Sn2Ni3P2 (#166) | DFT-r2SCAN | density of states within about 0.2 eV of the Fermi level: 0.538 states/eV per atom